First-principles data

[r²SCAN+rVV10] rubidium strontium bromide (Rb4SrBr6) [R-3c, No. 167]: energy separation between the two highest valence bands = 0.00 eV
[r²SCAN] Cs2TeF6 [P-3m1, No. 164]: energy separation between the two highest valence bands = 2.71 eV
[r²SCAN+rVV10] Tl5Nb2S4Cl9 [Immm, No. 71]: energy separation between the two highest valence bands = 0.93 eV
[r²SCAN] Sc2O(TeO3)2 [C2/c]: energy separation between the two highest valence bands = 0.00 eV
[r²SCAN+rVV10] mercury aluminum bromide (HgAlBr4) [P-1, No. 2]: energy separation between the two highest valence bands = 0.21 eV
[r²SCAN+rVV10] TaNS [R-3m, No. 166]: energy separation between the two highest valence bands = 0.00 eV
[r²SCAN+rVV10] Cs2UO2Br4 [P2_1/c, No. 14]: energy separation between the two highest valence bands = 0.00 eV
[r²SCAN] K2AsOF5 [I4mm]: energy separation between the two highest valence bands = 0.00 eV